Computed values

Measurements on ZnSe (F-43m) find a formation enthalpy of -159.1 kJ/mol (298 K). Calculations on ZnSe (space group P63mc) with HSE06 yield a formation energy from the elements of -0.87 eV atom⁻¹.
With r²SCAN, we obtain for Zr₂MgO₅ (space group Cmcm, orthorhombic) a formation energy from the elements of -3.51 eV atom⁻¹.
Calculations on Zn₂CdMg₂Te₅ (space group C2, monoclinic) with HSE06 yield a formation energy from the elements of -0.77 eV atom⁻¹.
Calculations on Hg8Se7S (space group F-43m) with HSE06 yield a formation energy from the elements of -0.31 eV atom⁻¹.
With r2SCAN+rVV10, we obtain for ordered InSb₀.₅P₀.₅ (space group P-4m2, tetragonal) a formation energy from the elements of -0.23 eV atom⁻¹.
With r²SCAN, we obtain for NiMnP (space group Pnma, orthorhombic) a formation energy from the elements of -0.64 eV atom⁻¹.
With r2SCAN+U, we obtain for CrK₂O₃ (space group C2/c, monoclinic) a formation energy from the elements of -2.03 eV atom⁻¹.
With r²SCAN, we obtain for Sn₃RhNb₁₂ (space group Pmmm, orthorhombic) a formation energy from the elements of -0.24 eV atom⁻¹.
Calculations on Zn₃Pd₁₃ (space group Amm2, orthorhombic) with r²SCAN yield a formation energy from the elements of -0.26 eV atom⁻¹.
Calculations on Ba5Bi2O2 (space group C2/m) with r²SCAN yield a formation energy from the elements of -1.67 eV atom⁻¹.
With r2SCANh, we obtain for Ga₂SiSe (space group I-42d, tetragonal) a formation energy from the elements of -0.33 eV atom⁻¹.
With HSE06, we obtain for CuSiON (space group Cmce, orthorhombic) a formation energy from the elements of -1.38 eV atom⁻¹.
Calculations on LuCuS2 (space group P3m1) with r2SCANh yield a formation energy from the elements of -1.61 eV atom⁻¹.
In the lab, RuSi (phase not stated) shows a formation enthalpy of -84.5 kJ/mol (298 K). With r2SCANh, we obtain for FeSi-type RuSi (space group P213) a formation energy from the elements of -0.78 eV atom⁻¹.
With r2SCAN+U, we obtain for CaCoP2O7 (space group P-1) a formation energy from the elements of -2.57 eV atom⁻¹.
With r2SCAN+U, we obtain for V₃MgCu₄KO₁₃ (space group P2₁/m, monoclinic) a formation energy from the elements of -1.90 eV atom⁻¹.